Computed values

PET-OMat-S+D3(BJ) (machine-learned potential) predicts that Ga4Ge4Te3S in Pm has a formation enthalpy of -0.3 eV per atom.
PBEsol predicts that UAsS in I4/mmm has a DOS within ~0.2 eV of E$_{F}$ of 1.657 states/eV per atom, a near-E$_{F}$ spin polarization of 74.21 %, a G$_{VRH}$ of 61.26 GPa, a polycrystalline Young's modulus (Hill) of 154.6 GPa, an elastic stiffness constant C$_{11}$ of 180.2 GPa and an elastic stiffness constant C$_{12}$ of 122.4 GPa.